First-principles data

## AgHgAsTe₃ (space group Cc), temperature: 300, doping: 20
r2SCAN's bands with HSE06's correction to the gap (with spin-orbit coupling) results
calculated band gap (+) or band overlap (−) with spin–orbit coupling: 0.99 eV

## Ta3Rh2IrSn3 (space group Imm2), temperature: 300, doping: 20
r2SCAN's bands with HSE06's correction to the gap (with spin-orbit coupling) results
calculated band gap (+) or band overlap (−) with spin–orbit coupling: 1.61 eV